DFT results

Within HSE06, FePt2Zn in P4/mmm (remark: doubtful: it includes the strain energy of another functional's geometry) is found to have an E_form of -0.6 eV per atom.
Ti2SrBaO6 in R3m, rhombohedral was studied in r2SCAN, where its electron effective mass equals 0.93 m_0.